DFT results

[r²SCAN+rVV10] CaYCuI₆ (001) in C2: surface energy γ = 0.07 J m⁻²
[r²SCAN+rVV10] Ta₂MoAu (110) in Fm3̄m: surface energy γ = 2.55 J m⁻²
[r²SCAN+rVV10] NaCaP (331) in F4̄3m (remark: may be polar): surface energy γ = 0.73 J m⁻²
[r2SCAN meta-GGA] lanthanum oxytelluride (001) in I4/mmm (remark: may be polar): surface energy γ = 1.62 J m⁻²
[r2SCAN meta-GGA] LaIr₂Al₂ (103) in P4/nmm: surface energy γ = 1.55 J m⁻²
[r²SCAN+rVV10] BaRh₂Sb₂ (001) in I4/mmm: surface energy γ = 0.71 J m⁻²
[r2SCAN meta-GGA] Ag₃Cd₂ (011̄1) in P3̄m1: surface energy γ = 0.71 J m⁻²
[r2SCAN meta-GGA] AcMgSi (101̄2) in P6₃/mmc: surface energy γ = 0.83 J m⁻²
[GGA-PBE] tetragonal dimolybdenum boride (101): surface energy γ = 3.05 J m⁻²
[r²SCAN+rVV10] KAcPb₂ (331) in Fm3̄m: surface energy γ = 0.48 J m⁻²
[GGA-PBE] Pt₂CdZn (001) in P4/mmm: surface energy γ = 1.26 J m⁻²
[r2SCAN meta-GGA] CsTh₃Sb₄ (0001) in R3̄m: surface energy γ = 0.35 J m⁻²
[GGA-PBE] CsCu₂Se₂ (001) in I4/mmm: surface energy γ = 0.21 J m⁻²
[r2SCAN meta-GGA] Ru₂ZrSb (100) in I4/mmm: surface energy γ = 1.22 J m⁻²
[r²SCAN+rVV10] ZrGe₂N₄ (0001) in R3̄m: surface energy γ = 0.28 J m⁻²
[r²SCAN+rVV10] tetragonal pentamolybdenum trisilicide (110): surface energy γ = 2.84 J m⁻²
[r2SCAN meta-GGA] HfPSe (100) in P4/nmm, different surface termination: surface energy γ = 1.35 J m⁻²
[GGA-PBE] barium monogermanide (010) in Cmcm: surface energy γ = 0.24 J m⁻²
[r2SCAN meta-GGA] Ba₂PdAu (001) in Pmn2₁: surface energy γ = 0.47 J m⁻²
[r2SCAN meta-GGA] IrPtSi in Pnma, (100) surface: surface energy γ = 2.18 J m⁻²
[r2SCAN meta-GGA] CsZr2Sn2Te2 in I4/mmm, (001) surface, another cut: surface energy γ = 0.53 J m⁻²
[r2SCAN meta-GGA] rock-salt yttrium antimonide (100) in Fm3̄m: surface energy γ = 0.60 J m⁻²
[GGA-PBE] Pt2B2N in I4/mmm, (100) surface: surface energy γ = 1.14 J m⁻²
[r²SCAN+rVV10] Ba₈Ge₈H₃ (001) in Pm: surface energy γ = 0.48 J m⁻²